Simulation summary

compound & space group & case & theory & remark & result \\
\hline
reaction MoCp(CO)2(NO)(g) → Mo(s) + 1/2 C2H4(g) + C2H2(g) + HCN(g) + 3 CO(g) & - & - & ωB97M(2) with measured sublimation enthalpies & the same calculation in ωB97M-V missed its lab check & heat of reaction at 298 K (ΔH) 3.27 eV \\
second intermediate in the aqueous cleavage of the B-O bond of B(OH)2-OSi(OH)3 (a cluster model of borosilicate glass) by water & - & 3 further explicit waters, in pure water, associative path; at this point: adduct & ωB97M-V/SMD//B3LYP-D4 & - & B-O Wiberg bond order (bond to the leaving group) 0.76; IAO charge on the central B atom 0.90 e; IAO charge on the leaving O -0.91 e \\
the gas-phase dissociative ionization e⁻ + TiCl3(StBu) → TiCl3⁺ + StBu + 2 e⁻ & - & - & r2SCAN-D4//ωB97X-D3(BJ) & not checked against measurements & 0 K thermochemical limit for the reaction 11.65 eV \\
amorphous SiO2 with 4.1 OH per nm² & - & reaction O-[C3H9Si]* + WCl5 → O-WCl4* + [C3H9Si]Cl at a full inhibitor layer of (dimethylamino)trimethylsilane (bound by SiMe3(NMe2) + H* → SiC3H9* + C2H7N; 2.8 per nm²), less one molecule per cell,, 1.45 nm² cell & optB88-vdW//r2SCAN+rVV10 & not checked against measurements; an unconfirmed saddle; one patch of a glass that a learned potential made; the slab has a lower form & transition-state energy relative to the separated reactants 0.72 eV; activation energy from the adsorbed state 1.66 eV \\
(21$\bar{3}$0) 180° domain wall in wurtzite Ga$_{0.500}$Sc$_{0.500}$N & - & IDB* with kinks 2.5 u.c. apart, migration step = shift of the existing kinks, one random sample, N = 216 sites & r2SCAN+rVV10 & not checked against measurements & domain wall formation energy (DWE) 201 mJ/m² \\
4H-carborundum & - & O–B complex ($\mathrm{O_{i}}$–$\mathrm{B_{C}}$), 4H polytype, charge 0, spin 1/2, on the hexagonal site of C, about Cs symmetry, nucleus: B with 1 O at 1.40 Å and 3 Si at 1.89 to 2.09 Å, part of the defect and with the most spin & HSE06 & this charge is never the stable one; in a test radical the isotropic part was over 25% off the all-electron value & ¹¹B isotropic HFCC 26.0 MHz; axial part b of the boron-11 hyperfine tensor (where A∥ = a + 2b) 30.0 MHz \\
cassiterite (tin(IV) oxide) & - & interstitial H atom ($\mathrm{H_{i}}$), charge +1, Cs symmetry, local vibrational mode: the highest of 3, mainly a stretch of O-H & PBEsol at r2SCAN's lattice & rough, as the stretch pulls hard on its neighbours & harmonic wavenumber 3029 cm^-1 \\
N + Si system (two neutral atoms in free space) & - & unrestricted formalism, lowest electronic state obtained & scalar-relativistic CCSD(T) & unlike r2SCAN's & net number of unpaired electrons at 0.1 Å 1 \\
tungsten silicide & I4/mmm & isolated 0.68 nm thick (110) slab, 3 layers of atoms, upper face decorated with ordered chlorine adatoms (5.6 nm⁻²), J ∥ [1$\bar{1}$$\bar{1}$], T = 300 K & RPBE on rescaled r2SCAN geometries & not checked against measurements & width-normalized ballistic conductance 4.93 G₀/nm; ballistic conductance per unit area 0.555 ×10¹⁵ S/m²; ballistic conductance per unit area relative to bulk 3.48; electrical conductivity normalized to the bulk value for the same constant relaxation time 1.53; majority-spin ballistic conductance fraction G$_{maj}$/(G$_{maj}$ + G$_{min}$) 48 %; ballistic conductance relative to the clean film along the same crystal direction 0.674 \\
aqueous [Ru(C3H3O4)(H2O)4]²⁺ & - & octahedral, doublet, ligand bound by 2 carboxyl O, protonated at carboxyl O; ligand, in any protonation state: malonate & ωB97M-V/SMD//B3LYP-D4 with 12 explicit outer waters & - & total IAO charge on the outer water molecules 0.83 e \\
Si(110) with one H on every top Si atom after H→Br exchange of 4.8 per nm² & - & surface area of 1.25 nm² per cell & r2SCAN+rVV10 & from a provisional projection & baseline mean ICOHP per surviving Si–Si back bond, prior to modification, surface Si that goes on to bond 1 added Br -5.56 eV; final-state average ICOHP of the unbroken back bonds to Si of surface Si atoms having 1 added Br neighbours -5.59 eV \\
Hf$_{0.5}$Zr$_{0.5}$O$_2$ (polar orthorhombic, No. 29) doped with Al and Ta on 6.25% and 6.25% of the cation sites respectively & - & coherently strained (001) film, -2% biaxial, disorder represented by one Hf$_{14}$Zr$_{14}$Al$_2$Ta$_2$O$_{64}$ quasirandom cell, single ferroelectric domain, 1-axis long, 3-axis parallel to the fluorite-referenced polarization & LDA & not checked against measurements & piezoelectric strain coefficient d$_{33}$,f of a clamped thin film, normal to the film plane -2.59 pm/V \\
amorphous InGaZnO$_4$ with 6.9 OH per 100 Å² of surface & - & reaction HfCl4 → HfCl3* + Cl* at a full inhibitor layer of (dimethylamino)trimethylsilane (bound by SiMe3(NMe2) + H* → SiC3H9* + C2H7N; 3.4 per nm²), less one molecule per cell,, A = 1.16 nm² per cell & r2SCAN+rVV10 & not checked against measurements; from a constrained structure, not a true saddle; one patch of a glass that a learned potential made; the slab has a lower form; the top may be a constrained point on the way into the layer & transition-state energy relative to the separated reactants -0.46 eV; E$_{TS}$(inhibited) − E$_{TS}$(uninhibited), each at its best site 1.38 eV \\
rock salt ZnO with uncompensated vacancies on 4.17% of the O sites & - & variable-cell relaxation to zero stress, Zn$_{48}$O$_{46}$ supercell & r2SCAN+rVV10 & not checked against measurements & cell length a 4.249 Å \\
aluminium nitride & - & Cr at the Al position (CrAl), q = +1, S = 2/2, n$_{def}$ = 1×10²⁰ cm⁻³, without phonon–carrier scattering, orientational average & HSE06 (partly with r2SCAN force constants) + T-matrix and Boltzmann transport & the same calculation in r2SCAN missed its lab check on dopants that give free carriers; leaves out scattering by the defect's spin or reorientation & LTC at 300 K with the defect modelled solely by its mass difference ΔM 240 W/(m K) \\
Bi$_3$Sr$_2$ & Pnna & r2SCAN-optimized geometry, lattice parameters a > b > c & PBEsol + Boltzmann transport with a constant relaxation time & the same calculation in r2SCAN missed its lab check on Hall coefficients for a constant mean free path; without dispersion, so weakly bound layers or chains may lie too far apart; so anisotropic that a polycrystal's value can lie far from the mean & initial slope dρ_H/dB of the ordinary Hall resistivity for B ∥ a at 295 K (negative if electron-like) 3.47 ×10⁻¹⁰ m³/C; low-field Hall coefficient R$_0$ for H ∥ b at T = 295 K -15.4 ×10⁻¹⁰ m³/C; low-field ordinary Hall coefficient R$_H$ at 295 K for B ∥ c -13.6 ×10⁻¹⁰ m³/C; direction-averaged ordinary low-field Hall coefficient R$_H$ at 295 K (negative for electrons) -8.50 ×10⁻¹⁰ m³/C \\
dissociation of cyclic CH(SiCl$_2$)CHCHCHCH* into (Cp)* + SiCl$_2$* on Si-terminated NbSi$_2$(10$\bar{1}$2) & - & - & rev-vdW-DF2 & - & d(Si–C) at the transition state for the bond being cleaved 2.84 Å; ν‡ (magnitude of the imaginary frequency, fixed slab) 58 cm^-1; net Bader charge on the adsorbate in the activated complex -0.97 e; ZPE correction to E$_a$,fwd -0.07 eV \\
dissociation step H$_2$(a) → 2 H(a) over Ru(0001) with a Cp ligand density of 1.3 nm⁻² & - & in-plane cell area 1.59 nm² & r2SCAN+rVV10//rev-vdW-DF2 & the same calculation in rev-vdW-DF2 missed its lab check on clean surfaces' barriers & forward activation barrier from the adsorbed reactant 0.01 eV; reverse activation barrier from the separately adsorbed products 0.77 eV; TS energy vs. gas-phase reactant -0.64 eV \\
reaction 3 Mo(C6H6)2(g) + 1/3 Si3H8(g) → Mo3Si(s) + 6 C6H6(g) + 4/3 H2(g) & - & - & r2SCAN+rVV10//rev-vdW-DF2 & this method missed its lab check, putting depositions too far uphill & ΔE$_{elec}$ of reaction -6.05 eV; Gibbs reaction energy at 200 °C, all gases at 1 bar each -8.83 eV; Gibbs reaction energy at 300 °C, all gases at 1 bar each -9.40 eV; Gibbs reaction energy at 400 °C, all gases at 1 bar each -9.97 eV \\
gallium mononitride & - & interstitial Pd atom ($\mathrm{Pd_{i}}$) & G₀W₀@r2SCAN + r2SCAN relaxation energies & a lower state may be missing; less sure for a partly filled d or f shell; the host's gap may be too narrow; not converged with the cell's size; not checked against measurements & (0/+) charge transition level above the VBM 1.24 eV \\
amorphous indium gallium zinc oxide with an atomic ratio of In:Ga:Zn = 2:3:1 & - & In atom (neighbours O at 2.12, 2.14, 2.23 and 2.36 Å; H at 2.03 Å; nearest metal Ga at 2.90 Å; 1.84 Å from the defect) at an O vacancy holding one H (charge 0; as H on metal; the missing O was bonded to 1 In and 2 Ga; nearest metals In at 1.8 Å, Ga at 1.9 Å, Ga at 2.4 Å, Zn at 2.8 Å and In at 3.0 Å) & r2SCAN & not checked against measurements; a learned potential made the glass; this method's Ga and In couplings were 30 to 70% too small in two measured radicals; the isotropic part lacks core polarization; this form is never the stable one in HSE06 & Fermi contact term for ¹¹⁵In 1030 MHz; principal ¹¹⁵In hyperfine coupling constant of least magnitude 986 MHz; ¹¹⁵In hyperfine interaction along the principal axis of second-strongest coupling 997 MHz; A$_{max}$(¹¹⁵In) (hyperfine principal value of largest magnitude) 1108 MHz \\
surface monovacancy on fcc Ir(331) & - & ideal truncation of the bulk crystal & r2SCAN & this method missed its lab check on pure metals' adatoms & migration barrier along [$\bar{1}$10] 1.83 eV; activation energy for diffusion parallel to [$\bar{1}$10] (sum of formation and migration energies) 2.62 eV; migration energy perpendicular to [$\bar{1}$10] 2.07 eV; E$_{act}$ for diffusion across [$\bar{1}$10] (formation energy + hopping barrier) 2.86 eV \\
clean (110)-oriented tungsten surface & - & one impact of a neutral 25 eV Ar atom, incident along the normal, aimed at a point 0.1 Å from the middle of the widest gap between the top atoms, on a line that passes 1.57 Å from W at the top and 1.73 Å from W at the top, slab at 0 K & r2SCAN molecular dynamics & one trajectory, not a mean & Ar projectile depth at deepest penetration (from the topmost host atom, positive downward) -0.32 Å; distance of closest approach between the projectile and any W atom 1.76 Å; peak recoil kinetic energy of any single W atom in the slab 5.63 eV \\
bare amorphous HfO2 & - & reaction HfCl4 → HfCl3* + Cl* (dissociative adsorption), 1.19 nm² cell & r2SCAN+rVV10 & one patch of a glass that a learned potential made; so low a frequency is only rough & saddle-point imaginary-mode frequency (lower bound) 61 cm^-1 \\
H$_3$O⁺-mediated Si–Ge bond hydrolysis in SiH$_2$(GeH$_3$)–GeH$_3$ (SiGe cluster model) in aqueous solution & - & direct reaction in 1 M etchant without forming an adduct, 3 extra explicit solvent waters & r2SCAN-D4/SMD//B3LYP-D4 & this method missed its lab check; probably too high, as the hydronium must stay beside the bond; ωB97M-V's barriers for Ge and SiGe are far above those from measured etch rates & largest free energy barrier at 25 °C measured from the reactants or any preceding minimum 157.6 kJ mol⁻¹; per-bond log10 TST rate (rate in s⁻¹) for 1 M etchant at T = 25 °C -14.8 \\
gas-phase ion-pair formation e⁻ + MoO2(NMe2) → MoO(NMe2)⁺ + O⁻ + e⁻ & - & - & r2SCAN-D4//ωB97X-D3(BJ) & not checked against measurements & 0 K thermochemical limit for the reaction 12.60 eV \\
N_O in amorphous In-Ga-Zn-O (In:Ga:Zn = 3:2:1) & - & charge -1, as a nitride ion, with N bonded to Ga at 1.86 Å, Ga at 1.89 Å, In at 2.08 Å & r2SCAN & a learned potential made the glass & highest defect-mode frequency in the harmonic, fixed-host approximation 732 cm^-1; Bader effective charge of that N -1.56 e \\
gas-phase dissociative electron attachment e⁻ + PH2(NEtMe) → PH2⁻ + NEtMe & - & - & r2SCAN-D4//ωB97X-D3(BJ) & not checked against measurements & 0 K thermochemical limit for the reaction 1.32 eV \\
bare Pt(111) & - & reaction Ru(C6H6)(chd) → C12H13Ru* + H* (by C-H scission; Ru(C6H6)(chd) = (benzene)(1,3-cyclohexadiene)ruthenium), 1.07 nm² cell, gas at 10 Pa & transition-state theory on r2SCAN+rVV10 & this method missed its lab check on sticking probabilities; a lower, reacted state exists; its electronic state is in doubt; the saddle may be that of another motion & Arrhenius activation energy at 250 °C, relative to the adsorbed state 0.50 eV; log₁₀ of the Arrhenius prefactor for the surface reaction starting from the adsorbed state, in s⁻¹, at 250 °C 12.7; log10 of the rate constant from the adsorbed state in s⁻¹ at 250 °C 7.9; log10 of the reverse rate constant in s⁻¹ at 250 °C -5.8; log10 of the reactive sticking coefficient at 250 °C 0.0 \\
2V_Se (adjacent, same sublayer) in free-standing monolayer 1T-SnSe$_2$ & - & - & r2SCAN+rVV10 & - & ground-state charge for electron chemical potential at midgap 1 e \\
reaction NbCl$_3$(g) → NbCl$_2$(g) + Cl(g) & - & - & CCSD(T)//ωB97X-D3(BJ) & not checked against measurements & BDE at 0 K 4.25 eV \\
SnPtY & Pnma & cell setting with b < a < c & r2SCAN & - & cell length a 7.215 Å; b 4.546 Å; unit-cell edge length c 7.991 Å \\